First-principles data

r2SCAN run on Sr₃Ag₄Al₂ in C2/m, monoclinic finished: Ag 4d electron count per atom (filled states) = 9.9, band center ε_4d − EF of occupied Ag states = -5.11 eV, Al 3p electron count per atom (filled states) = 2.8, band center ε_3p − EF of occupied Al states = -1.92 eV
r²SCAN+rVV10 run on C₁₆H₆F₄N₄ in P2₁/c, monoclinic finished: C 2p electron count per atom (filled states) = 2.6, carbon 2p band centre (filled states only, valence band top at zero) = -5.03 eV, H 1s electron count per atom (filled states) = 0.6, hydrogen 1s band centre (filled states only, valence band top at zero) = -7.34 eV, N 2p electron count per atom (filled states) = 3.3, nitrogen 2p band centre (filled states only, valence band top at zero) = -5.11 eV
r2SCAN run on VNi₉Sb₂ in P4/mmm, tetragonal finished: V 3d electron count per atom (filled states) = 3.9, band center ε_3d − EF of occupied V states = -2.96 eV, Ni 3d electron count per atom (filled states) = 8.9, band center ε_3d − EF of occupied Ni states = -2.23 eV, Sb 5s electron count per atom (filled states) = 1.6, band center ε_5s − EF of occupied Sb states = -11.12 eV
r2SCAN run on WRh₂Pt₂ in C2/m, monoclinic finished: W 5d electron count per atom (filled states) = 4.8, band center ε_5d − EF of occupied W states = -3.35 eV, Rh 4d electron count per atom (filled states) = 8.2, band center ε_4d − EF of occupied Rh states = -2.95 eV, Pt 5d electron count per atom (filled states) = 8.8, band center ε_5d − EF of occupied Pt states = -4.00 eV
r2SCAN run on Hf(O₂)(SO₄) in Pnma, orthorhombic finished: Hf 5d electron count per atom (filled states) = 1.6, hafnium 5d band centre (filled states only, valence band top at zero) = -5.51 eV, S 3p electron count per atom (filled states) = 1.2, sulfur 3p band centre (filled states only, valence band top at zero) = -8.01 eV, O 2p electron count per atom (filled states) = 4.7, oxygen 2p band centre (filled states only, valence band top at zero) = -4.41 eV
r2SCAN run on PtAu₂In₄ in P1̄, triclinic finished: In 5p electron count per atom (filled states) = 1.9, band center ε_5p − EF of occupied In states = -3.50 eV
r2SCAN run on Nb₃V₈Pt in R3m, rhombohedral finished: Nb 4d electron count per atom (filled states) = 4.3, band center ε_4d − EF of occupied Nb states = -1.82 eV, V 3d electron count per atom (filled states) = 4.0, band center ε_3d − EF of occupied V states = -1.53 eV, Pt 5d electron count per atom (filled states) = 8.8, band center ε_5d − EF of occupied Pt states = -4.04 eV
r2SCAN run on LaIn₂Sn in P4/mmm, tetragonal finished: In 5p electron count per atom (filled states) = 1.8, band center ε_5p − EF of occupied In states = -2.76 eV, Sn 5s electron count per atom (filled states) = 1.4, band center ε_5s − EF of occupied Sn states = -7.03 eV, Sn 5p electron count per atom (filled states) = 2.4, band center ε_5p − EF of occupied Sn states = -2.44 eV
r²SCAN+rVV10 run on KPtPaSe₃ in Cmcm, orthorhombic finished: K 3p electron count per atom (filled states) = 6.0, potassium 3p band centre (filled states only, valence band top at zero) = -14.46 eV, Pt 5d electron count per atom (filled states) = 8.9, platinum 5d band centre (filled states only, valence band top at zero) = -3.00 eV, Pa 6d electron count per atom (filled states) = 2.9, Pa 5f electron count per atom (filled states) = 1.7
r²SCAN+rVV10 run on Cs₂AuPS₄ in Pbcm, orthorhombic finished: Cs 5p electron count per atom (filled states) = 6.0, cesium 5p band centre (filled states only, valence band top at zero) = -7.58 eV, Au 5d electron count per atom (filled states) = 9.6, gold 5d band centre (filled states only, valence band top at zero) = -2.77 eV, P 3p electron count per atom (filled states) = 2.8, S 3p electron count per atom (filled states) = 4.7
r2SCAN run on La₃Pd₇Si₄ in C2/m, monoclinic finished: Si 3p electron count per atom (filled states) = 2.9, band center ε_3p − EF of occupied Si states = -3.15 eV
r2SCAN run on Mn2Co2Ir2GaAl in P-4m2 finished: Ga 4s electron count per atom (filled states) = 1.2, band center ε_4s − EF of occupied Ga states = -7.83 eV, Ga 4p electron count per atom (filled states) = 2.6, band center ε_4p − EF of occupied Ga states = -4.27 eV, Al 3p electron count per atom (filled states) = 2.5, band center ε_3p − EF of occupied Al states = -4.22 eV
r²SCAN+rVV10 run on CsRbCeBr6 in P-31c finished: Cs 5p electron count per atom (filled states) = 6.0, cesium 5p band centre (filled states only, valence band top at zero) = -6.43 eV, Rb 4p electron count per atom (filled states) = 6.0, rubidium 4p band centre (filled states only, valence band top at zero) = -8.98 eV, Ce 5d electron count per atom (filled states) = 2.0, Ce 4f electron count per atom (filled states) = 1.0
r2SCAN run on Ba₂PdGa₇ in P4̄m2, tetragonal finished: Ba 5p electron count per atom (filled states) = 5.9, band center ε_5p − EF of occupied Ba states = -13.54 eV, Pd 4d electron count per atom (filled states) = 9.4, band center ε_4d − EF of occupied Pd states = -3.01 eV, Ga 4s electron count per atom (filled states) = 1.1, band center ε_4s − EF of occupied Ga states = -6.36 eV
r2SCAN run on Pt₄AuIn in P2₁/m, monoclinic finished: In 5p electron count per atom (filled states) = 2.2, band center ε_5p − EF of occupied In states = -4.70 eV
r2SCAN run on Cu₅ZnAl₂ in I4/mmm, tetragonal finished: Cu 3d electron count per atom (filled states) = 9.8, band center ε_3d − EF of occupied Cu states = -3.65 eV, Zn 3d electron count per atom (filled states) = 10, band center ε_3d − EF of occupied Zn states = -7.81 eV, Al 3p electron count per atom (filled states) = 2.8, band center ε_3p − EF of occupied Al states = -4.45 eV